DFT results

GaSc3 (No. 194) by r²SCAN → ΔEf -0.37 eV per atom
Sn12CuAu6 (No. 148) by TM (remark: doubtful: it includes the strain energy of another functional's geometry) → ΔEf -0.08 eV per atom